Calculated properties

At the r²SCAN level, orthorhombic N3Si2Y [Ima2, No. 46] shows a theoretical direct band gap of 1.72 eV.
At the r2SCAN+D4 level, the trigonal SbSe(0001) surface [P-3m1, No. 164] shows an E_surf of 0.13 J/m2.